Relaxed structures from a DFT study of these cases, among others:
- MoO2Cl2 adsorbed on a full inhibitor layer of CF3C2H4SH (bound by CF3C2H4SH → C3H4SF3* + ½ H2; 5.9 per nm²) on bare Mo(110)
- the reaction MoO2Cl2 → MoO2Cl* + Cl* at a full inhibitor layer of CF3C2H4SH (bound by CF3C2H4SH → C3H4SF3* + ½ H2; 5.9 per nm²) on bare Mo(110)
- the reaction MoO2Cl2 → MoO2Cl2* (between the inhibitors) at a full inhibitor layer of CF3C2H4SH (bound by CF3C2H4SH → C3H4SF3* + ½ H2; 5.9 per nm²) on bare Mo(110)
- the reaction [C3H4F3S]* + MoO2Cl2 → Cl* + [C3H4F3S]MoO2Cl at a full inhibitor layer of CF3C2H4SH (bound by CF3C2H4SH → C3H4SF3* + ½ H2; 5.9 per nm²) on bare Mo(110)
- the reaction MoO2Cl2 → MoOCl2* + O* at a full inhibitor layer of CF3C2H4SH (bound by CF3C2H4SH → C3H4SF3* + ½ H2; 5.9 per nm²) on bare Mo(110)
- MoO2Cl2 adsorbed on a full inhibitor layer of CF3C2H4SH (bound by CF3C2H4SH → C3H4SF3* + ½ H2; 5.9 per nm²), less one molecule per cell, on bare Mo(110)
- the reaction MoO2Cl2 → MoO2Cl* + Cl* at a full inhibitor layer of CF3C2H4SH (bound by CF3C2H4SH → C3H4SF3* + ½ H2; 5.9 per nm²), less one molecule per cell, on bare Mo(110)
- the reaction MoO2Cl2 → MoO2Cl2* (between the inhibitors) at a full inhibitor layer of CF3C2H4SH (bound by CF3C2H4SH → C3H4SF3* + ½ H2; 5.9 per nm²), less one molecule per cell, on bare Mo(110)

They can include metastable forms and reference structures, such as a clean host or a free molecule. Learned potentials proposed many of the starting structures, and made any amorphous part.

A slab (C24Cl2F24H32Mo89O2S8), relaxed in r2SCAN+rVV10 with the first 44 atoms held:
181
Lattice="12.9631 0 0 -6.1003 11.8623 0 0 0 30" pbc="T T F"
Mo 6.482 0 6
Mo 9.15 0.539 6
Mo 11.819 1.078 6
Mo 1.525 1.618 6
Mo 4.194 2.157 6
Mo 6.863 2.696 6
Mo 9.532 3.235 6
Mo -0.762 3.774 6
Mo 1.906 4.314 6
Mo 4.575 4.853 6
Mo 7.244 5.392 6
Mo -3.05 5.931 6
Mo -0.381 6.47 6
Mo 2.288 7.01 6
Mo 4.957 7.549 6
Mo 7.625 8.088 6
Mo -2.669 8.627 6
Mo 0 9.166 6
Mo 2.669 9.706 6
Mo 5.338 10.245 6
Mo -4.957 10.784 6
Mo -2.288 11.323 6
Mo 0 0 8.223
Mo 2.669 0.539 8.223
Mo 5.338 1.078 8.223
Mo 8.007 1.618 8.223
Mo 10.676 2.157 8.223
Mo 0.381 2.696 8.223
Mo 3.05 3.235 8.223
Mo 5.719 3.774 8.223
Mo 8.388 4.314 8.223
Mo -1.906 4.853 8.223
Mo 0.763 5.392 8.223
Mo 3.431 5.931 8.223
Mo 6.1 6.47 8.223
Mo 8.769 7.01 8.223
Mo -1.525 7.549 8.223
Mo 1.144 8.088 8.223
Mo 3.813 8.627 8.223
Mo 6.482 9.166 8.223
Mo -3.813 9.706 8.223
Mo -1.144 10.245 8.223
Mo 1.525 10.784 8.223
Mo 4.194 11.323 8.223
Mo 1.512 1.599 10.447
Mo 4.182 2.177 10.408
Mo 6.845 2.724 10.404
Mo 9.532 3.214 10.426
Mo 9.906 5.919 10.443
Mo -0.367 6.447 10.426
Mo 2.284 7.037 10.426
Mo 4.923 7.556 10.444
Mo 7.646 8.051 10.427
Mo -2.671 8.617 10.428
Mo -0.011 9.201 10.44
Mo -4.975 10.799 10.437
Mo 6.471 0.012 10.491
Mo 9.139 0.544 10.453
Mo 11.796 1.055 10.487
Mo -0.758 3.751 10.479
Mo 1.909 4.326 10.473
Mo 4.574 4.874 10.465
Mo 7.255 5.407 10.459
Mo 2.669 9.733 10.51
Mo 5.347 10.23 10.451
Mo -2.28 11.332 10.451
Mo 5.679 3.74 12.545
Mo -1.461 7.508 12.543
Mo -3.818 9.68 12.51
Mo 2.71 0.605 12.624
Mo 5.314 1.058 12.607
Mo 7.958 1.749 12.631
Mo 2.987 3.174 12.615
Mo 8.433 4.386 12.619
Mo -1.898 4.786 12.614
Mo 6.191 6.507 12.632
Mo 1.141 8.055 12.556
Mo 6.453 9.083 12.565
Mo 10.667 2.113 12.719
Mo 0.386 2.701 12.655
Mo 0.793 5.42 12.657
Mo 3.483 5.897 12.678
Mo 3.818 8.526 12.696
Mo -1.204 10.172 12.706
Mo 4.16 11.283 12.698
Mo -6.003 11.849 12.742
Mo 8.86 7.063 12.759
Mo 1.514 10.817 12.786
S -2.707 8.565 14.34
S 5.722 10.46 14.337
O 2.864 10.797 14.349
S -0.406 4.286 14.438
S 4.157 4.274 14.405
S 7.621 5.764 14.432
S 2.369 7.469 14.524
S -0.328 11.495 14.497
O 10.702 1.836 14.729
S -4.425 11.841 14.704
Mo 9.193 0.815 14.775
Cl 7.389 2.321 15.067
H 1.89 2.122 15.854
H 0.259 1.432 16.012
H -1.125 5.861 16.036
H 0.773 8.368 16.041
H 2.227 9.394 15.963
H 4.618 0.906 16.115
C 1.328 1.208 16.059
C 3.761 4.755 16.148
C -0.341 5.106 16.1
C 1.865 8.373 16.088
C -3.249 8.619 16.115
H 9.118 4.054 16.172
H 2.674 4.824 16.189
H 0.625 5.606 16.185
H 4.179 5.758 16.236
H -4.001 7.832 16.17
H -3.74 9.592 16.185
C 5.54 10.427 16.168
H -1.975 11.066 16.211
C -1.12 11.739 16.161
C 7.548 5.543 16.271
H 6.653 4.935 16.396
H 5.732 8.287 16.354
H 4.466 10.439 16.353
H 7.254 9.162 16.517
H 5.956 11.357 16.554
H 7.366 6.513 16.735
C 8.764 4.841 16.844
C 6.192 9.196 16.754
H 5.32 3.471 16.97
H 9.582 5.538 17.023
H 6.865 0.323 17.107
H -1.513 3.561 17.079
H -1.641 7.522 17.093
Cl 9.254 0.593 17.156
H 0.23 3.37 17.223
C 4.317 3.828 17.211
C -0.573 4.101 17.209
C -2.201 8.451 17.191
H -1.487 9.271 17.207
C 2.379 7.706 17.344
H 0.262 10.521 17.309
C -0.104 11.547 17.264
C 1.72 0.539 17.369
H 3.681 2.957 17.364
H 2.062 6.667 17.416
H 3.467 7.731 17.401
H -4.765 11.382 17.41
H 2.801 0.475 17.48
F 7.45 3.26 18.029
C 8.429 4.186 18.17
C 6.063 9.166 18.261
F 5.184 5.675 18.411
C 4.403 4.569 18.53
C -2.894 8.414 18.541
C 5.46 0.035 18.626
C 1.202 1.22 18.607
F -0.141 1.32 18.593
C -0.583 4.76 18.566
F -1.551 5.706 18.648
F -3.683 7.325 18.639
F 0.491 8.327 18.617
C 1.849 8.388 18.583
F 2.168 9.693 18.622
F 5.002 1.309 18.657
F 1.693 2.484 18.722
F 9.495 3.56 18.685
F 4.777 9.15 18.655
F -3.708 9.483 18.699
F 0.585 5.393 18.809
F 6.652 8.072 18.766
F 6.629 10.242 18.833
F 3.19 5.001 18.924
F -1.685 11.116 18.979
F 7.991 5.069 19.077
F 4.911 3.829 19.509
F -0.786 3.895 19.554
F -2.044 8.393 19.56
F 0.291 11.779 19.569
F 1.553 0.562 19.712
F 2.304 7.816 19.697

A slab (C24F24H32Mo88S8), relaxed in r2SCAN+rVV10 with the first 44 atoms held:
176
Lattice="12.9631 0 0 -6.1003 11.8623 0 0 0 27.5" pbc="T T F"
Mo 6.482 0 6
Mo 9.15 0.539 6
Mo 11.819 1.078 6
Mo 1.525 1.618 6
Mo 4.194 2.157 6
Mo 6.863 2.696 6
Mo 9.532 3.235 6
Mo -0.762 3.774 6
Mo 1.906 4.314 6
Mo 4.575 4.853 6
Mo 7.244 5.392 6
Mo -3.05 5.931 6
Mo -0.381 6.47 6
Mo 2.288 7.01 6
Mo 4.957 7.549 6
Mo 7.625 8.088 6
Mo -2.669 8.627 6
Mo 0 9.166 6
Mo 2.669 9.706 6
Mo 5.338 10.245 6
Mo -4.957 10.784 6
Mo -2.288 11.323 6
Mo 0 0 8.223
Mo 2.669 0.539 8.223
Mo 5.338 1.078 8.223
Mo 8.007 1.618 8.223
Mo 10.676 2.157 8.223
Mo 0.381 2.696 8.223
Mo 3.05 3.235 8.223
Mo 5.719 3.774 8.223
Mo 8.388 4.314 8.223
Mo -1.906 4.853 8.223
Mo 0.763 5.392 8.223
Mo 3.431 5.931 8.223
Mo 6.1 6.47 8.223
Mo 8.769 7.01 8.223
Mo -1.525 7.549 8.223
Mo 1.144 8.088 8.223
Mo 3.813 8.627 8.223
Mo 6.482 9.166 8.223
Mo -3.813 9.706 8.223
Mo -1.144 10.245 8.223
Mo 1.525 10.784 8.223
Mo 4.194 11.323 8.223
Mo 9.12 0.553 10.427
Mo 4.184 2.181 10.423
Mo 6.88 2.691 10.447
Mo 9.55 3.216 10.429
Mo -0.351 6.442 10.416
Mo 2.295 7.037 10.439
Mo 7.646 8.058 10.424
Mo -2.667 8.63 10.447
Mo -0.026 9.192 10.43
Mo 11.799 1.071 10.459
Mo 1.512 1.593 10.452
Mo -0.748 3.767 10.464
Mo 1.912 4.32 10.481
Mo 4.586 4.867 10.472
Mo 7.253 5.391 10.469
Mo 9.903 5.928 10.451
Mo 4.932 7.566 10.45
Mo 2.675 9.705 10.461
Mo 5.331 10.249 10.456
Mo -4.973 10.799 10.459
Mo -2.283 11.33 10.47
Mo 0.36 11.852 10.464
Mo -1.469 7.531 12.536
Mo -3.834 9.71 12.543
Mo 5.336 1.076 12.603
Mo 8.024 1.655 12.603
Mo 10.624 2.123 12.599
Mo 0.344 2.669 12.633
Mo 2.982 3.153 12.625
Mo 8.395 4.311 12.647
Mo -1.917 4.82 12.589
Mo 6.184 6.514 12.606
Mo 1.158 8.068 12.562
Mo 6.47 9.109 12.555
Mo 1.524 10.791 12.592
Mo 4.154 11.361 12.593
Mo 2.674 0.597 12.667
Mo 5.718 3.72 12.655
Mo 0.785 5.411 12.652
Mo 3.514 5.896 12.664
Mo 8.855 7.064 12.773
Mo 3.813 8.611 12.784
Mo -1.176 10.203 12.766
Mo -6.085 11.846 12.764
S -2.607 8.568 14.344
S 5.333 10.243 14.331
S -0.461 4.175 14.406
S 4.145 4.281 14.393
S 7.594 5.735 14.401
S 0.052 11.619 14.424
S 2.368 7.407 14.521
S -4.573 11.838 14.726
H 1.687 2.147 15.85
H 9.021 3.904 15.815
H 0.092 1.393 16.049
H -0.392 5.923 16.025
H 0.744 8.342 16.005
H 2.253 9.262 16.05
H 4.556 0.284 16.1
C 1.168 1.213 16.077
C -0.035 4.891 16.066
H 1.053 4.887 16.127
C 1.827 8.26 16.103
C 5.706 10.399 16.135
C 5.645 0.221 16.158
C 3.989 4.762 16.161
C 7.686 5.545 16.244
C -2.458 8.186 16.158
H 6.781 10.224 16.181
H 6.056 1.223 16.286
H 2.965 5.108 16.276
H 4.652 5.624 16.271
H -2.792 7.154 16.257
H -1.395 8.234 16.401
H 4.792 8.469 16.382
H 5.494 11.429 16.422
H 6.724 5.118 16.522
C 8.825 4.622 16.623
H -4.322 9.132 16.645
H 7.767 6.537 16.685
H 9.739 5.184 16.808
H 5.292 3.21 16.918
H -1.688 3.803 16.93
C 4.92 9.396 16.95
H -2.913 10.161 16.884
C -3.285 9.141 16.984
H 3.568 2.869 17.12
C 4.323 3.656 17.137
H -0.384 10.147 17.145
C -0.67 4.089 17.181
H 3.94 9.786 17.214
H 1.117 11.074 17.241
C 0.028 11.151 17.248
C 2.228 7.486 17.342
H 2.7 0.511 17.435
C 1.613 0.576 17.385
H -0.118 3.175 17.36
H 1.768 6.501 17.353
H 3.304 7.343 17.414
H -4.875 11.423 17.469
F 7.394 3.085 17.692
C 8.519 3.823 17.862
F 6.76 8.333 17.956
F 9.504 2.946 18.14
C 5.633 9.038 18.227
F -1.49 5.958 18.366
C 4.386 4.209 18.543
C -0.718 4.847 18.482
C -3.274 8.789 18.453
C 1.164 1.275 18.639
C 1.775 8.153 18.615
C -0.369 11.662 18.617
F -0.185 1.334 18.718
F 1.615 2.554 18.698
F 5.382 5.119 18.661
F -3.741 7.543 18.669
F 0.432 8.247 18.652
F 2.257 9.419 18.723
F -1.718 11.783 18.721
F 6.246 1.018 18.854
F 8.335 4.586 18.942
F 3.245 4.846 18.875
F 0.505 5.267 18.864
F 6.003 10.124 18.923
F 4.884 8.269 19.028
F -2.034 8.842 18.964
F -4.035 9.64 19.16
F 4.6 3.253 19.448
F -1.221 4.115 19.476
F 0.028 10.857 19.602
F 1.602 0.652 19.733
F 2.169 7.487 19.699

A slab (C24Cl2F24H32Mo89O2S8), relaxed in r2SCAN+rVV10 with the first 44 atoms held:
181
Lattice="12.9631 0 0 -6.1003 11.8623 0 0 0 30" pbc="T T F"
Mo 6.482 0 6
Mo 9.15 0.539 6
Mo 11.819 1.078 6
Mo 1.525 1.618 6
Mo 4.194 2.157 6
Mo 6.863 2.696 6
Mo 9.532 3.235 6
Mo -0.762 3.774 6
Mo 1.906 4.314 6
Mo 4.575 4.853 6
Mo 7.244 5.392 6
Mo -3.05 5.931 6
Mo -0.381 6.47 6
Mo 2.288 7.01 6
Mo 4.957 7.549 6
Mo 7.625 8.088 6
Mo -2.669 8.627 6
Mo 0 9.166 6
Mo 2.669 9.706 6
Mo 5.338 10.245 6
Mo -4.957 10.784 6
Mo -2.288 11.323 6
Mo 0 0 8.223
Mo 2.669 0.539 8.223
Mo 5.338 1.078 8.223
Mo 8.007 1.618 8.223
Mo 10.676 2.157 8.223
Mo 0.381 2.696 8.223
Mo 3.05 3.235 8.223
Mo 5.719 3.774 8.223
Mo 8.388 4.314 8.223
Mo -1.906 4.853 8.223
Mo 0.763 5.392 8.223
Mo 3.431 5.931 8.223
Mo 6.1 6.47 8.223
Mo 8.769 7.01 8.223
Mo -1.525 7.549 8.223
Mo 1.144 8.088 8.223
Mo 3.813 8.627 8.223
Mo 6.482 9.166 8.223
Mo -3.813 9.706 8.223
Mo -1.144 10.245 8.223
Mo 1.525 10.784 8.223
Mo 4.194 11.323 8.223
Mo 6.464 0.005 10.428
Mo 9.16 0.543 10.418
Mo 1.516 1.597 10.44
Mo 4.187 2.196 10.423
Mo 6.843 2.73 10.384
Mo -0.376 6.441 10.424
Mo 2.284 7.028 10.42
Mo 4.939 7.56 10.447
Mo 7.647 8.052 10.44
Mo -2.656 8.633 10.437
Mo -0.022 9.178 10.43
Mo -4.964 10.802 10.43
Mo 11.804 1.07 10.475
Mo 9.528 3.222 10.451
Mo -0.777 3.742 10.48
Mo 1.901 4.315 10.467
Mo 4.567 4.879 10.49
Mo 7.252 5.393 10.522
Mo 9.896 5.916 10.461
Mo 2.67 9.71 10.496
Mo 5.355 10.225 10.458
Mo -2.269 11.332 10.452
Mo 7.934 1.67 12.487
Mo -1.45 7.532 12.548
Mo -3.793 9.711 12.507
Mo 2.736 0.606 12.626
Mo 5.319 1.003 12.596
Mo 2.973 3.151 12.615
Mo -1.94 4.793 12.625
Mo 0.768 5.388 12.63
Mo 3.472 5.936 12.632
Mo 1.131 7.975 12.57
Mo 6.447 9.103 12.573
Mo 1.498 10.718 12.597
Mo 0.099 0.014 12.743
Mo 0.347 2.692 12.656
Mo 5.692 3.663 12.698
Mo 6.155 6.547 12.66
Mo 8.886 7.113 12.74
Mo 4.237 11.307 12.651
Mo 10.633 2.115 12.807
Mo 8.405 4.419 12.774
Mo 3.733 8.56 12.794
Mo -1.123 10.213 12.799
O 2.924 10.413 14.031
S -2.657 8.642 14.339
S 5.764 10.528 14.337
S -0.431 4.238 14.424
S 4.081 4.347 14.368
S 7.653 6.029 14.479
Mo 8.871 0.508 14.555
Cl 7.372 2.97 14.59
S 2.312 7.455 14.607
S -0.023 11.698 14.603
O 10.298 1.741 14.689
S -4.392 11.819 14.686
H 1.919 2.074 15.885
H 4.406 0.812 16.013
C 1.34 1.163 16.049
H 0.277 1.404 15.979
H 9.216 4.139 16.016
H 2.259 9.435 16.029
C 4.01 4.819 16.142
C -0.116 4.989 16.091
H 0.936 5.271 16.117
H -0.719 5.899 16.092
H -4.161 8.202 16.086
C 1.858 8.429 16.145
H 0.768 8.474 16.114
C -3.222 8.751 16.098
C 5.414 0.458 16.232
H 4.627 5.718 16.209
H -3.439 9.813 16.226
C 5.567 10.552 16.165
H 2.973 5.109 16.302
C 7.685 5.654 16.298
H 5.427 8.411 16.331
H 6.786 5.057 16.433
H 4.508 10.732 16.353
H 6.071 1.3 16.452
H 7.067 9.034 16.506
H 6.124 11.406 16.546
C 6.021 9.232 16.746
C 8.908 4.882 16.756
H 7.55 6.59 16.841
Cl 8.688 0.285 16.916
H 5.435 3.357 16.879
H 9.753 5.54 16.945
H -1.463 3.566 17.028
C 4.449 3.751 17.122
H -2.123 7.15 17.061
H -1.316 8.7 17.149
H 3.743 2.92 17.158
H 0.244 3.213 17.232
C -0.483 4.016 17.192
C -2.291 8.219 17.162
C 1.697 0.441 17.339
H -1.484 10.627 17.284
H 0.29 10.715 17.291
C -0.631 11.296 17.344
H 2.773 0.314 17.429
H 2.071 6.687 17.425
C 2.356 7.739 17.401
H -4.842 11.305 17.354
H 3.441 7.792 17.492
F 7.552 3.316 17.905
C 8.613 4.145 18.046
C 5.888 9.204 18.251
F 9.651 3.384 18.425
C 4.53 4.342 18.514
C -2.92 8.45 18.523
C 1.222 1.113 18.598
F -0.122 1.248 18.597
C -0.489 4.667 18.552
F 5.422 5.358 18.554
F -1.443 5.63 18.632
F 8.875 7.774 18.619
C 5.435 0.046 18.728
F 1.747 2.36 18.727
F 6.09 7.963 18.724
F 0.418 8.164 18.672
C 1.764 8.337 18.655
F 4.668 9.596 18.654
F -3.217 9.759 18.708
F 0.689 5.273 18.811
F 1.976 9.66 18.753
F 6.782 10.017 18.843
F 4.3 0.769 18.918
F 3.344 4.854 18.896
F 6.455 0.878 18.957
F 8.331 4.982 19.051
F 4.902 3.442 19.421
F -0.722 3.801 19.534
F -2.147 8.072 19.531
F 1.558 0.426 19.688
F -0.644 10.954 19.666
F 2.257 7.758 19.751

A slab (C24F24H32Mo88S8), relaxed in r2SCAN+rVV10 with the first 44 atoms held:
176
Lattice="12.9631 0 0 -6.1003 11.8623 0 0 0 27.5" pbc="T T F"
Mo 6.482 0 6
Mo 9.15 0.539 6
Mo 11.819 1.078 6
Mo 1.525 1.618 6
Mo 4.194 2.157 6
Mo 6.863 2.696 6
Mo 9.532 3.235 6
Mo -0.762 3.774 6
Mo 1.906 4.314 6
Mo 4.575 4.853 6
Mo 7.244 5.392 6
Mo -3.05 5.931 6
Mo -0.381 6.47 6
Mo 2.288 7.01 6
Mo 4.957 7.549 6
Mo 7.625 8.088 6
Mo -2.669 8.627 6
Mo 0 9.166 6
Mo 2.669 9.706 6
Mo 5.338 10.245 6
Mo -4.957 10.784 6
Mo -2.288 11.323 6
Mo 0 0 8.223
Mo 2.669 0.539 8.223
Mo 5.338 1.078 8.223
Mo 8.007 1.618 8.223
Mo 10.676 2.157 8.223
Mo 0.381 2.696 8.223
Mo 3.05 3.235 8.223
Mo 5.719 3.774 8.223
Mo 8.388 4.314 8.223
Mo -1.906 4.853 8.223
Mo 0.763 5.392 8.223
Mo 3.431 5.931 8.223
Mo 6.1 6.47 8.223
Mo 8.769 7.01 8.223
Mo -1.525 7.549 8.223
Mo 1.144 8.088 8.223
Mo 3.813 8.627 8.223
Mo 6.482 9.166 8.223
Mo -3.813 9.706 8.223
Mo -1.144 10.245 8.223
Mo 1.525 10.784 8.223
Mo 4.194 11.323 8.223
Mo 9.138 0.559 10.415
Mo 1.517 1.596 10.441
Mo 6.883 2.694 10.435
Mo 9.556 3.226 10.419
Mo 9.9 5.93 10.443
Mo -0.362 6.451 10.441
Mo 2.292 7.027 10.439
Mo 7.643 8.071 10.433
Mo -0.032 9.171 10.41
Mo -4.983 10.808 10.429
Mo 11.792 1.082 10.456
Mo 4.212 2.169 10.457
Mo -0.747 3.773 10.463
Mo 1.914 4.316 10.485
Mo 4.586 4.857 10.475
Mo 7.249 5.393 10.463
Mo 4.93 7.568 10.456
Mo -2.673 8.625 10.453
Mo 2.659 9.72 10.487
Mo 5.333 10.246 10.467
Mo -2.28 11.324 10.473
Mo 0.366 11.845 10.476
Mo -3.834 9.693 12.545
Mo 8.023 1.629 12.564
Mo 10.627 2.114 12.599
Mo 0.341 2.681 12.635
Mo 2.97 3.134 12.599
Mo 8.411 4.303 12.617
Mo -1.916 4.823 12.589
Mo 6.163 6.514 12.58
Mo -1.483 7.542 12.561
Mo 1.138 8.084 12.57
Mo 6.468 9.147 12.584
Mo 1.531 10.788 12.554
Mo 4.195 11.35 12.631
Mo 0.029 0.029 12.711
Mo 2.655 0.563 12.65
Mo 5.384 1.093 12.656
Mo 5.747 3.725 12.702
Mo 0.774 5.42 12.666
Mo 3.506 5.876 12.693
Mo -1.143 10.245 12.732
Mo 8.814 7.03 12.78
Mo 3.775 8.596 12.773
S -0.471 4.185 14.418
S 4.115 4.206 14.394
S 7.545 5.662 14.388
S -2.824 8.49 14.357
S 5.064 9.974 14.387
S 2.349 7.342 14.491
S -4.632 11.713 14.67
S -1.1 11.719 14.719
H 1.24 11.404 15.373
H 1.927 2.009 15.714
H 8.697 3.601 15.911
C 0.353 11.811 15.869
H 6.632 1.014 16.033
C 1.42 1.101 16.048
C -0.153 4.926 16.097
H 0.871 5.3 16.077
H 0.766 8.05 16.113
C 1.856 8.102 16.138
C -3.158 8.883 16.127
H 2.159 9.145 16.057
H 0.365 1.321 16.21
C 3.944 4.648 16.169
C 7.769 5.527 16.224
H 4.406 5.634 16.241
H -0.834 5.778 16.151
H -4.238 8.765 16.226
C 4.794 9.815 16.21
H -2.917 9.944 16.196
H 2.873 4.749 16.338
H 9.825 4.866 16.384
H 4.591 8.757 16.364
H 3.913 10.41 16.455
C 8.817 4.482 16.552
H 6.793 5.254 16.62
H 8.022 6.518 16.601
H 6.895 9.71 16.667
H 5.589 3.411 16.868
H 6.192 11.321 16.876
H -1.307 3.359 17.047
H -2.572 6.996 17.034
C 6.008 10.253 17
C 4.566 3.671 17.144
H -1.33 8.253 17.111
H 3.153 0.472 17.193
H 3.993 2.747 17.208
H 0.437 3.199 17.23
C -0.38 3.913 17.199
C -2.404 8.068 17.154
H 0.469 10.099 17.212
C 0.026 11.09 17.173
C 2.064 0.47 17.276
H -1.053 10.967 17.295
C 2.418 7.419 17.368
H 3.509 7.402 17.381
H -4.349 11.293 17.384
H 2.07 6.393 17.455
C 8.704 4.021 17.984
F 7.543 3.365 18.192
F 7.899 0.308 18.316
F 9.692 3.164 18.305
C 0.49 11.853 18.383
F 5.909 1.156 18.494
C 4.6 4.307 18.52
F 5.44 5.375 18.535
C -2.89 8.438 18.54
C 5.833 9.99 18.477
C 1.69 1.136 18.573
F 2.085 2.436 18.611
C -0.458 4.555 18.559
F -1.458 5.465 18.609
C 1.987 8.121 18.633
F 8.778 8.088 18.696
F 0.636 8.177 18.73
F 5.491 8.701 18.711
F 2.431 9.396 18.659
F -2.818 9.776 18.741
F 0.352 1.141 18.756
F 3.388 4.783 18.872
F 8.745 5.04 18.854
F 0.68 5.218 18.862
F 4.877 10.762 19.01
F 6.97 10.224 19.15
F 4.996 3.468 19.471
F -0.674 3.668 19.528
F -2.19 7.856 19.509
F 0.288 11.17 19.514
F 2.245 0.528 19.622
F 2.444 7.508 19.722

A slab (C24Cl2F24H32Mo89O2S8), relaxed in r2SCAN+rVV10 with the first 44 atoms held:
181
Lattice="12.9631 0 0 -6.1003 11.8623 0 0 0 30" pbc="T T F"
Mo 6.482 0 6
Mo 9.15 0.539 6
Mo 11.819 1.078 6
Mo 1.525 1.618 6
Mo 4.194 2.157 6
Mo 6.863 2.696 6
Mo 9.532 3.235 6
Mo -0.762 3.774 6
Mo 1.906 4.314 6
Mo 4.575 4.853 6
Mo 7.244 5.392 6
Mo -3.05 5.931 6
Mo -0.381 6.47 6
Mo 2.288 7.01 6
Mo 4.957 7.549 6
Mo 7.625 8.088 6
Mo -2.669 8.627 6
Mo 0 9.166 6
Mo 2.669 9.706 6
Mo 5.338 10.245 6
Mo -4.957 10.784 6
Mo -2.288 11.323 6
Mo 0 0 8.223
Mo 2.669 0.539 8.223
Mo 5.338 1.078 8.223
Mo 8.007 1.618 8.223
Mo 10.676 2.157 8.223
Mo 0.381 2.696 8.223
Mo 3.05 3.235 8.223
Mo 5.719 3.774 8.223
Mo 8.388 4.314 8.223
Mo -1.906 4.853 8.223
Mo 0.763 5.392 8.223
Mo 3.431 5.931 8.223
Mo 6.1 6.47 8.223
Mo 8.769 7.01 8.223
Mo -1.525 7.549 8.223
Mo 1.144 8.088 8.223
Mo 3.813 8.627 8.223
Mo 6.482 9.166 8.223
Mo -3.813 9.706 8.223
Mo -1.144 10.245 8.223
Mo 1.525 10.784 8.223
Mo 4.194 11.323 8.223
Mo 11.803 1.088 10.421
Mo 4.178 2.171 10.425
Mo 9.539 3.225 10.426
Mo 4.598 4.847 10.449
Mo -0.352 6.457 10.427
Mo 2.298 7.031 10.422
Mo -2.674 8.617 10.441
Mo -0.022 9.214 10.433
Mo -4.967 10.783 10.387
Mo 9.132 0.533 10.457
Mo 1.525 1.622 10.455
Mo 6.884 2.693 10.454
Mo -0.745 3.773 10.501
Mo 1.929 4.335 10.49
Mo 7.259 5.411 10.463
Mo 9.899 5.93 10.457
Mo 4.95 7.561 10.492
Mo 7.631 8.07 10.455
Mo 2.683 9.701 10.458
Mo 5.348 10.235 10.468
Mo -2.298 11.332 10.469
Mo 0.348 11.833 10.463
Mo -1.486 7.528 12.545
Mo 1.144 8.13 12.526
Mo -3.871 9.703 12.52
Mo 0.012 0.068 12.605
Mo 5.304 1.057 12.593
Mo 7.954 1.613 12.558
Mo 2.981 3.13 12.638
Mo 5.717 3.722 12.602
Mo -1.832 4.902 12.595
Mo 6.22 6.449 12.596
Mo 4.139 11.338 12.596
Mo 2.628 0.565 12.665
Mo 10.616 2.147 12.722
Mo 0.387 2.81 12.709
Mo 8.46 4.294 12.688
Mo 0.833 5.486 12.717
Mo 3.555 5.833 12.705
Mo 3.834 8.475 12.744
Mo 6.471 9.227 12.674
Mo -1.237 10.167 12.74
Mo 8.846 7.042 12.792
Mo 1.507 10.762 12.768
O 12.148 1.549 13.864
O 9.049 2.672 13.869
S -2.69 8.648 14.343
S 4.196 4.189 14.406
S 7.634 5.689 14.435
S 2.236 7.179 14.407
S -0.141 11.553 14.412
S -0.398 4.399 14.491
Mo 5.618 11.323 14.672
S 5.283 9.007 14.799
S -4.785 11.592 14.783
Cl 3.008 11.288 14.851
H 2.372 1.683 15.775
H 9.158 3.582 15.881
H 2.197 9.019 15.905
H 7.064 7.93 15.968
C 1.542 1.049 16.093
H 0.62 1.623 16.128
H 0.772 7.972 16.101
C 1.863 7.992 16.054
C -2.883 9.116 16.135
C 5.995 0.236 16.179
H 6.666 1.098 16.17
C 3.908 4.434 16.212
C -0.097 5.079 16.182
C 7.749 5.2 16.203
H 0.899 5.511 16.162
C 6.022 8.112 16.231
H -3.865 9.585 16.168
H 4.975 0.584 16.349
H 2.826 4.445 16.348
H 6.873 4.568 16.334
H -0.825 5.885 16.282
H 5.515 7.149 16.322
H -2.129 9.888 16.296
H 4.299 5.431 16.414
H 9.896 5.068 16.503
C 9.01 4.432 16.551
H 5.566 3.131 16.748
Cl 11.374 0.548 16.792
H 7.619 6.081 16.828
H -3.563 7.253 16.99
H -1.128 3.402 17.111
C 4.571 3.403 17.104
H -1.808 7.477 17.079
C -2.77 7.989 17.133
H -0.226 10.142 17.136
H 1.388 10.865 17.142
H 3.979 2.495 17.174
H 3.585 7.405 17.229
C 0.323 11.08 17.216
H 0.619 3.374 17.294
C -0.249 4.029 17.266
C 2.499 7.358 17.271
C 1.822 0.298 17.39
H 2.212 6.317 17.405
H 6.615 9.802 17.426
H -3.263 11.761 17.4
C 5.899 8.983 17.473
H -4.961 11.317 17.485
H 4.914 9.446 17.557
C 8.872 3.906 17.96
F 7.791 3.101 18.057
F 9.93 3.179 18.34
C 4.735 3.972 18.5
F 5.705 4.914 18.513
C 2.073 8.078 18.53
C -2.891 8.531 18.545
F 2.265 2.296 18.612
C -0.357 4.669 18.628
F 0.729 8.209 18.578
F 2.597 9.328 18.569
C 0.07 11.638 18.604
F 4.871 0.146 18.746
C 1.653 1.08 18.673
F -1.359 5.582 18.663
F 7.194 7.374 18.655
F -3.948 9.368 18.666
F 6.912 0.87 18.825
C 6.142 8.223 18.754
F 3.61 4.582 18.925
F 8.714 4.896 18.853
F 0.779 5.336 18.942
F -1.8 9.248 18.873
F 0.373 1.319 18.97
F 5.076 7.468 19.084
F 5.063 3.039 19.39
F -3.033 7.566 19.448
F -0.582 3.791 19.598
F 2.454 7.447 19.634
F 0.343 10.762 19.568
F 2.192 0.419 19.703
F 6.38 9.048 19.775
